LiB6C in Amm2, No. 38, gap: G0W0, wavelength: 1550, thickness: 500
functional: r²SCAN with independent particles and G0W0's gap, at long wavelengths
static refractive index in the independent-particle approximation: 2.57
zero-frequency birefringence at the independent-particle level: 0.318

Au2CuCs3As2 in C2/m, No. 12, gap: HSE06, wavelength: 589, thickness: 500
functional: r²SCAN with independent particles and HSE06's gap, at long wavelengths
static refractive index in the independent-particle approximation: 2.65
zero-frequency birefringence at the independent-particle level: 0.266

Bi4O7 in P-1, No. 2, gap: HSE06, wavelength: 589, thickness: 500
functional: r²SCAN+rVV10 with independent particles and HSE06's gap, at long wavelengths
static refractive index in the independent-particle approximation: 2.41
zero-frequency birefringence at the independent-particle level: 0.077

NbRbO2Cl2 in P21/m, No. 11, gap: HSE06, wavelength: 589, thickness: 500
functional: r²SCAN+rVV10 with independent particles and HSE06's gap, at long wavelengths
static refractive index in the independent-particle approximation: 1.92
zero-frequency birefringence at the independent-particle level: 0.100

GeICl in P21/m, No. 11, gap: HSE06, wavelength: 589, thickness: 500
functional: r²SCAN with independent particles and HSE06's gap, at long wavelengths
static refractive index in the independent-particle approximation: 2.27
zero-frequency birefringence at the independent-particle level: 0.691

CsBrF6 in R-3, No. 148, gap: own, wavelength: 589, thickness: 500
functional: r²SCAN+rVV10 with independent particles and r²SCAN+rVV10's gap, at long wavelengths
static refractive index in the independent-particle approximation: 1.80
zero-frequency birefringence at the independent-particle level: 0.003

HfLu2K2O6 in C2/m, No. 12, gap: HSE06, wavelength: 589, thickness: 500
functional: r²SCAN+rVV10 with independent particles and HSE06's gap, at long wavelengths
static refractive index in the independent-particle approximation: 1.80
zero-frequency birefringence at the independent-particle level: 0.098

BaNb2O4 in Pbcm, gap: HSE06, wavelength: 589, thickness: 500
functional: r²SCAN with independent particles and HSE06's gap, at long wavelengths
static refractive index in the independent-particle approximation: 2.79
zero-frequency birefringence at the independent-particle level: 0.686

RbNbS3 in Cmc21, gap: HSE06, wavelength: 589, thickness: 500
functional: r²SCAN with independent particles and HSE06's gap, at long wavelengths
static refractive index in the independent-particle approximation: 2.61
zero-frequency birefringence at the independent-particle level: 0.655

AuCsSe in Cmcm, No. 63, gap: own, wavelength: 589, thickness: 500
functional: r²SCAN+rVV10 with independent particles and r²SCAN+rVV10's gap, at long wavelengths
static refractive index in the independent-particle approximation: 2.28
zero-frequency birefringence at the independent-particle level: 0.412

GaTeI in Pnnm, gap: own, wavelength: 589, thickness: 500
functional: r²SCAN+rVV10 with independent particles and r²SCAN+rVV10's gap, at long wavelengths
static refractive index in the independent-particle approximation: 2.73
zero-frequency birefringence at the independent-particle level: 0.224

ReIrAs2Te2 in P21, No. 4, gap: HSE06, wavelength: 589, thickness: 500
functional: r²SCAN+rVV10 with independent particles and HSE06's gap, at long wavelengths
static refractive index in the independent-particle approximation: 4.37
zero-frequency birefringence at the independent-particle level: 0.299